First-principles data

r2SCAN+rVV10 predicts that C3H3N3O2 (P21/c) has a mean C on-site force constant of 833 N/m, a mean H on-site force constant of 227 N/m, a mean O on-site force constant of 394 N/m and a mean N on-site force constant of 795 N/m.

r²SCAN gives Ga₂Sr₃S₆ (C2/c, No. 15) a max. polar LO freq. of 419 cm⁻¹.

r2SCAN+SOC gives holes in Zn3(AsO4)2·4H2O (P-1) (remark: The holes are so heavy that they may hop rather than move in bands, which the calculation assumes) an absolute Seebeck coefficient S(T = 600 K) at doping level N = 1e+18 cm⁻³ of 820 μV K⁻¹, an absolute Seebeck coefficient S(T = 600 K) at doping level N = 1e+19 cm⁻³ of 621 μV K⁻¹, an absolute Seebeck coefficient S(T = 600 K) at doping level N = 1e+20 cm⁻³ of 423 μV K⁻¹ and an absolute Seebeck coefficient S(T = 600 K) at doping level N = 1e+21 cm⁻³ of 224 μV K⁻¹.

r²SCAN predicts that W₂InLiO₈ (C2/c, No. 15) (remark: without LO-TO splitting) has a highest optical phonon frequency at Γ of 920 cm⁻¹.